Formula, Space group, System, Method, Calculated E_g [eV]
ordered AlP₀.₅As₀.₅, Cm, +1.6% (001) biaxial strain, rSCAN, 1.76